Simulation summary

When the isolated neutral Mo–Tl diatomic system (lowest state found, E_int/Vnn, with Vnn the nuclear repulsion energy) is calculated with scalar-relativistic r2SCAN (remark: not checked against measurements), the screening function Φ(R = 0.9 Å) is 0.00830 and the screening function Φ(R = 1 Å) is 0.00579.
When the cyclo-CH₂CH₂CH₂CH₂CH₂CH₂ adsorption structure on Mo(111) is calculated with r2SCAN+rVV10//rev-vdW-DF2 (remark: the same calculation in rev-vdW-DF2 missed its lab check), the adsorption energy (negative values indicate binding) is -0.75 eV and the formation energy ΔEf with respect to gaseous CH₄ and H₂ is 3.59 eV.